[r2SCAN] in-plane Ge diffusion at the Cu(111)/TiN(111) coincidence interface (Ti-terminated TiN), coincidence-site match of 4:3 surface cells, θ = 30°, TiN strain -2.4%, -2.4% (remark: this method missed its lab check; an idealized interface): energy of the substitutional Ge above the most stable state of Ge there = 0.00 eV, energy of the pair of substitutional Ge and a vacancy on Cu sites above the most stable state of Ge there = 0.62 eV, energy of the Ge interstitial or interstitialcy above the most stable state of Ge there = 0.93 eV